Computed values

With EAM (force field), we obtain for WAl8 (I4/mmm) (+2% isotropic strain within the (001) plane) (remark: doubtful: it relaxed to a cell whose proportions differ from the given one's by over 8%) a mean atomic volume of 17 A^3/atom.

With WC, we obtain for Ce4Pt3AuIn2 (Amm2) a calculated electronic band gap of 0.0 eV.

Calculations on SrAg3Al2 (P6/mmm) (+3% uniaxial strain along [0001]) with AM05 yield a mean atomic volume of 20 A^3/atom.

Calculations on Pt2Si3 (P-3m1) with HSE yield a DOS within ~0.2 eV of EF of 0.337 states/eV per atom.